DFT results

BAlN2 (space group P-4m2) by LDA => CBM effective mass 0.42 mₑ
La3YO6 (space group P3m1, trigonal) by revPBE => CBM effective mass 1.74 mₑ